Calculated properties

We ran HSE06 on r²SCAN geometries on an O atom (bonded to 3 In and 1 Zn; 2.37 Å from the defect) at interstitial H (charge +1; as a hydroxyl; nearest metals Ga at 2.4 Å, In at 2.5 Å, In at 2.7 Å, In at 2.9 Å and In at 3.0 Å) in amorphous form of InGaZnO4 (remark: such values missed their lab check; a learned potential made the glass) and found that its quadrupole coupling C_Q of ¹⁷O is -1.96 MHz.